Computed values

the reaction NiH(tmeda)Cl* + H* → Ni(tmeda)Cl* + H2* on Al-terminated Ni2Al3(10-11) (tmeda: tetramethylethylenediamine) was studied in rev-vdW-DF2, where its breaking Ni-H bond distance at the TS equals 1.90 Å, its H–H distance at the transition state (forming bond) equals 1.00 Å, its magnitude of the imaginary vibrational wavenumber at the saddle point, slab kept rigid equals 798 cm⁻¹, its Bader charge on the adsorbate in the transition state (net) equals -2.64 e and its ZPE correction to E<sub>a</sub>,fwd equals -0.10 eV.